ordered In0.5Ga0.5As0.25P0.5Sb0.25 [P2, No. 3], -2% biaxial strain in the (100) plane by HSE06 → computed E_gap 0.71 eV
Ga3AlN4 [P3m1], +1.2% biaxial strain in the (0001) plane by HSE06 → computed E_gap 3.56 eV; vs observed: Al0.25Ga0.75N (alloy): optical gap 4.2 eV (film, nanostructure, 10 K, approximate absorption edge, waveguide layer in GaN quantum dot heterostructure, photoluminescence excitation)
Hf3 O8 Sn1 [P-43m, No. 215] by LDA → computed E_gap 4.16 eV
Cd1 La2 O6 Si1 [R-3, No. 148], on the lattice of MgLa2SiO6 by HSE06 → computed E_gap 6.10 eV
wurtsalt ZnZrN2 by HSE06 → computed E_gap 3.21 eV
Br6 Ca1 La1 Na1 [P3, No. 143], -1.5% biaxial strain in the (11-20) plane by mBEEF → computed E_gap 3.39 eV
Ti4ZnC2P [P-6m2] by PBEsol → computed E_gap 0.00 eV
Ba2LaNbO6 [R-3] by optB88-vdW → computed E_gap 3.11 eV
Ge4 Pd3 Pt1 [Pm, No. 6] by rSCAN → computed E_gap 0.00 eV
Ga1 S1 Se2 Te1 Y1 Zn1 [P1, No. 1] by HSE06 → computed E_gap 2.13 eV
InAlPAs [P-4m2], on the lattice of InAlPSb by HSE06 → computed E_gap 1.11 eV
ZrGaIn2 [I4/mmm] by HSE06 → computed E_gap 0.00 eV